LiYCr2O8 (space group I-4m2)
functional: HSE06 hybrid DFT
calculated direct band gap: 3.45 eV
calculated electronic band gap E_g with SOC included: 3.45 eV

RbK2TlBr4 (space group P2/m)
functional: HSE06 hybrid DFT
calculated direct band gap: 4.70 eV
calculated electronic band gap E_g with SOC included: 4.39 eV
calculated min. direct gap (incl. SOC): 4.44 eV

Na4Ga3Ge3O12I (space group P-43n)
functional: HSE06 hybrid DFT
calculated direct band gap: 4.27 eV
calculated electronic band gap E_g with SOC included: 3.99 eV
calculated min. direct gap (incl. SOC): 3.99 eV

chalcopyrite AgInSe2
functional: HSE06 hybrid DFT
calculated direct band gap: 0.93 eV
calculated electronic band gap E_g with SOC included: 0.89 eV
measured: band gap = 1.2 eV (chalcopyrite, 298 K), band gap = 1.18 eV

LiLu(CN2)2 (space group Pbcn)
functional: r2SCAN meta-GGA
calculated direct band gap: 4.05 eV

Cs2TlCl5 (space group Pnma)
functional: HSE06 hybrid DFT
calculated direct band gap: 3.05 eV
calculated electronic band gap E_g with SOC included: 2.99 eV
calculated min. direct gap (incl. SOC): 3.05 eV

Ta3TeI3Br4 (space group P3m1)
functional: HSE06 hybrid DFT
calculated direct band gap: 1.44 eV
calculated electronic band gap E_g with SOC included: 1.35 eV
calculated min. direct gap (incl. SOC): 1.37 eV

Fe3Br8 (space group C2/m)
functional: HSE06 hybrid DFT
calculated direct band gap: 2.74 eV